Simulation summary

Crystal, Symmetry, Theory, Formation energy from the elements [eV/atom]
ZrSnS2Se2, P2/m, LDA, -0.92